First-principles data

Crystal	Symmetry	System	Theory	Remark	Result
Mo2S3Se	Pm, no. 6	-	PBEsol+DMFT	-	maximum PM-phase persistent d-shell moment 0.080 Bohr magnetons; maximum instantaneous local moment of a d shell 1.722 Bohr magnetons; QP mass enhancement 1.061
Pt3S2Se4	P3m1	on the lattice of Sn3S2Se4	DFT-HSE06	-	theoretical band gap 0.94 eV
AlSbSe3	C2/m, no. 12	-	r²SCAN+D3(BJ)	without LO-TO splitting	highest phonon wavenumber at q = 0 (without LO–TO splitting) 383 1/cm
Ta2GeB	P63/mmc	-	SCAN	-	volume per atom 14.4 Å³ per atom
RuTi3	P4/mmm, no. 123	-	DFT-r2SCAN	-	ρ_0λ within the basal plane 7.450 10⁻¹⁶ Ω m²; ρλ figure of merit for c-axis transport 12.21 10⁻¹⁶ Ω m²
CsFH	C2/m, no. 12	under 4.5 GPa	HSE06+BSE	-	E_b (lowest direct exciton) 1.051 eV; refractive index at λ = 589 nm from the Bethe–Salpeter equation 1.675
Nb5Ta2	I4/mmm, no. 139	-	DFT-r2SCAN	without LO-TO splitting	highest phonon wavenumber at q = 0 (without LO–TO splitting) 215 1/cm
Al3BaMg	I-4m2, no. 119	+2% strain applied along the [100] axis	MS-PBEl	-	density of states within about 0.2 eV of the Fermi energy 0.346 states/eV per atom; strain energy E_s 2.134 meV per atom; uniaxial stress (+ tensile, − compressive) 1.387 GPa
AgGeRhS4	Imma, no. 74	-	GW (G0W0@r²SCAN)	-	theoretical E_g (direct) 1.522 eV
Ba2CoAgC	P4/mmm	at 6 GPa	DFT-HSE06	-	theoretical band gap 0.00 eV
CuNb3	Cmmm, no. 65	-	DFT-r2SCAN	-	ρ(300 K) 21.0 uOhm cm
AsBrMgSr	P4/nmm, no. 129	at the lattice parameters of BaMgAsBr	optB88-vdW	-	theoretical band gap 1.19 eV
Al2NiRu	Fm-3m, no. 225	-	MS1	-	density of states within about 0.2 eV of the Fermi energy 0.385 states/eV per atom; average band velocity magnitude at E_F 4.262 10⁵ m/s
LaNb2Ru3	P4/mmm	+2.4% biaxial strain in the (100) plane	MS-B86bl	-	density of states within about 0.2 eV of the Fermi energy 0.669 states/eV per atom
HIOSr	P63mc, no. 186	-	DFT-r2SCAN	-	volume per atom 22.8 Å³ per atom
SnGeSi4	P3m1	at 4 GPa	GW (G0W0@r²SCAN)	-	theoretical band gap 0.61 eV